DFT results

Within r²SCAN+SOC, the (10-10) face of Sc<sub>3</sub>Pd<sub>2</sub>Cu intermetallic (space group P-3m1) (8.0 Å thin film) is found to have an electron work function of 3.4 eV.
Within GGA-PBEsol, the (001) face of ScHfAg intermetallic (space group Pnma) (12.0 Å thin film) is found to have a computed VBM–CBM gap of 0.0 eV.
Within HSE, a neutral vacancy on the Nb sublattice (VNb) in NbCo<sub>4</sub>Al<sub>5</sub> intermetallic (space group P4/mmm) (40-atom supercell) is found to have an electronic density of states near the Fermi level (within about 0.4 eV) of 0.245 states/eV per atom.
Within HSE, a neutral vacancy on the Ga sublattice (VGa) in orthorhombic digallium triselenide (space group Imm2) (45-atom supercell) is found to have a computed widest gap in the density of states around E<sub>F</sub> of 1.141 eV and a maximum local spin moment of 0.775 μB. As measured, undoped Ga2Se3 (β, Cc) has a band gap of 1.98 eV (300 K, electrical).